Cl6CsRbSn in F-43m, No. 216 by LDA => calculated band gap Eg 2.12 eV
cubic diamond (C), (111) facet, 6.2 Å film with H-terminated surfaces by PBEsol+D3 (remark: doubtful) => calculated band gap Eg 4.39 eV [expt.: bulk C (diamond, Fd-3m): band gap 5.4 eV (0 K)]
GaInO3 in R-3, No. 148 by LDA => calculated band gap Eg 1.73 eV [expt.: GaInO3 (β-Ga2O3 type, C2/m): band gap 3.3 eV (approximate)]
RuGe2, (111) film, about 14 Å thick by r2SCAN => calculated band gap Eg 0.00 eV
ordered SnS1.5Se0.5 in Cm, No. 8 by HSE06 => calculated band gap Eg 1.51 eV
zinc-blende AlN, (110) facet, slab thickness = 12.4 Å by PBE0@PBE => calculated band gap Eg 4.75 eV [expt.: bulk AlN (zincblende, F-43m): band gap 5.4 eV (indirect)]
rock-salt LiCl in Fm-3m by HSE06 => calculated band gap Eg 7.53 eV [expt.: band gap 9.4 eV (rock salt, mostly low-temperature values)]
tetragonal GeS2 in I-42d, No. 122, (110) facet, slab thickness = 5.9 Å by PBEsol => calculated band gap Eg 1.95 eV [expt.: bulk GeS2 (amorphous): optical gap 3.07 eV (298 K, Tauc gap)]